Computed values

O at the site of a nitrogen dangling bond with two Si neighbours and one Ga neighbour, near a Si3N4–polar Al0.25Ga0.75N interface, 1.3 Å into the amorphous Si3N4 from interface 1, the metal face, (0001), of Al0.25Ga0.75N against Si3N4 | HISS (remark: one site in one model; shallow levels aren't counted) | stable charge state q for EF anywhere in the Al0.25Ga0.75N band gap: 0.00 e
substitutional Si on the Ga site near the interface of Al2O3 on Al0.25Ga0.75N(0001), 3.4 Å into the Al0.25Ga0.75N from interface 1, the Ga face, (0001), of Al0.25Ga0.75N against Al2O3 | HISS (remark: one site in one model; shallow levels aren't counted) | stable charge state q for EF anywhere in the Al0.25Ga0.75N band gap: 1 e
substitutional Al on the Si site near the interface of SiO2 on the polar faces of Al0.25Ga0.75N, 3.7 Å into the amorphous SiO2 from interface 1, the metal face, (0001), of Al0.25Ga0.75N against SiO2, at a site bonded to 4 O | HSE06 (remark: one site in one model; shallow levels aren't counted) | stable charge state q for EF anywhere in the Al0.25Ga0.75N band gap: -1 e